Q: What does r²SCAN give for BaCu2CoSe4 (Ama2)?
A: The elastic tensor component C44 is 14.8 GPa, the elastic tensor component C55 is 11.4 GPa and the elastic tensor component C66 is 14.5 GPa.